First-principles data

| Formula | Symmetry | Case | Functional | Remark | Result |
|---|---|---|---|---|---|
| polar o-phase of HfO2 (Pca2₁) | - | (001) growth plane, -1% biaxial strain | r2SCAN+rVV10 | - | density 10.706 g/cm³; effective polar phonon frequency 322 cm-1 |
| isolated Se⁰–Sr⁰ atom pair | - | lowest state found, head-on (180° c.m. scattering), c.m. energies | scalar-relativistic ωB97M-V | not checked against measurements | distance of closest approach (at 1 eV) 2.000 Å; distance of closest approach (at 3 eV) 1.910 Å; distance of closest approach (at 10 eV) 1.717 Å; distance of closest approach (at 30 eV) 1.448 Å; distance of closest approach (at 100 eV) 1.135 Å; distance of closest approach (at 300 eV) 0.861 Å |
| gas-phase reaction RhCl(PF3)2 + H2 → RhH(PF3)2 + HCl | - | - | r2SCAN-D4//PBE0-D3(BJ) | not checked against measurements | reaction enthalpy at 298 K 103.6 kJ/mol |
| amorphous In-Ga-Zn oxide (In:Ga:Zn = 2:1:2) | - | In atom (bonded to 5 O; 3.90 Å from the defect) at an O vacancy (charge 0; the missing O was bonded to 1 In, 1 Ga and 2 Zn; nearest metals Zn at 1.5 Å, Ga at 1.7 Å, In at 1.9 Å, Zn at 2.6 Å and Zn at 3.6 Å) | r2SCAN | not checked against measurements; a learned potential made the glass; with the core hole its sign may differ | initial-state In 1s binding-energy shift (relative to its element's mean in the defect-free film) -0.26 eV; initial-state In 1s binding-energy shift (relative to the same atom without the defect) -0.05 eV |
| hydroxylated m-ZrO2(-111) with 4.5 bridging OH/nm² | - | reaction O-H* + Hf(NMe2)4 → O-Hf(NMe2)3* + HNMe2 (Hf(NMe2)4 = tetrakis(dimethylamido)hafnium) at a full inhibitor layer of butanal (bound by butanal + H* → C4H9O*; 3.0 per nm²), less one molecule per cell,, 1.33 nm² supercell, gas pressure 10 Pa | transition-state theory on r2SCAN+rVV10 | not checked against measurements; an unconfirmed saddle; with estimated vibrations | Arrhenius activation energy of the reaction from the adsorbed state (250 °C) 0.44 eV; log10 of the prefactor of the reaction from the adsorbed state in s⁻¹ (250 °C) 13.1; log10 of the rate constant of the reaction from the adsorbed state in s⁻¹ (250 °C) 8.9; log10 of the reverse rate constant in s⁻¹ (250 °C) 10.0; log10 of the reaction probability per collision (250 °C) 0.0 |
| OH-terminated amorphous SiO2 (4.1 OH nm⁻²) | - | etch step (*O)SiCl3 + HF(g) → *OH + SiCl3F(g) (HF breaking the last Si-O back bond; once the site has reacted with 2 HCl), at the Si atom initially bonded to one O (1.61 Å) and three Cl (2.01, 2.03, 2.04 Å), 1.61 Å bond cleaved, 1.45 nm² surface cell | r2SCAN+rVV10 | one patch of a glass that a learned potential made; one site of one small amorphous model; the surface is metastable, as it has a lower form | calculated gap of the thin slab with its surface states (before the step) 6.41 eV; calculated gap of the thin slab with its surface states (after the step, with any gaseous product gone) 6.23 eV |
| CaPt5 | P6/mmm | - | RPBE + Boltzmann transport | the same calculation in r2SCAN missed its lab check | phonon-limited resistivity at 373 K (along a) 28.4 μΩ cm; phonon-limited resistivity at 373 K (along c) 19.0 μΩ cm; phonon-limited resistivity at 373 K (averaged over directions) 24.4 μΩ cm |
| amorphous-phase InGaZnO4 | - | O atom (bonded to 1 Ga and 3 Zn; 3.40 Å from the defect) at an O vacancy (charge 0; the missing O was bonded to 3 In and 1 Zn; nearest metals In at 1.5 Å, In at 2.0 Å, In at 2.4 Å, Zn at 2.5 Å and Zn at 3.1 Å) | HSE06 on r2SCAN geometries | such values missed their lab check; a learned potential made the glass | quadrupole coupling C_Q of ¹⁷O -2.16 MHz |